formula & symmetry & system & functional & remark & lowest principal value of the elastic dipole (positive if it expands the crystal) [eV] & middle principal value of the elastic dipole (positive if it expands the crystal) [eV] & highest principal value of the elastic dipole (positive if it expands the crystal) [eV] \\
\hline
θ-copper dialuminide & I4/mcm & indium substituting for aluminum & r²SCAN & not checked against measurements & 5.1 & 5.4 & 6.1 \\